DFT results

- S diffusion along the Σ5 (210)[001] symmetric tilt grain boundary in fcc Ir: RPBE (remark: the same calculation in r2SCAN missed its lab check) segregation energy from its most stable site in bulk Ir (negative if bound) -1.78 eV